Q: What does GGA-PBEsol give for Zn2Ga2Sn2BiSb5 (space group C2) (remark: without LO-TO splitting)?
A: The top zone-centre optical mode is 205 1/cm.